With ωB97M-V/SMD//B3LYP-D4, we obtain for TS2 of Ga–As bond oxidation by HO2⁻(aq), Ga(OH)2(H2O)–AsH2 model cluster of GaAs (3 further explicit waters, etchant at 1 mol/L, multistep oxidation; at this point: H transfer) a Wiberg index of the scissile Ga–As bond to the leaving group of 0.56, an IAO atomic charge at the Ga centre of 1.18 e and an intrinsic atomic orbital (IAO) charge of the departing arsenic of 0.79 e.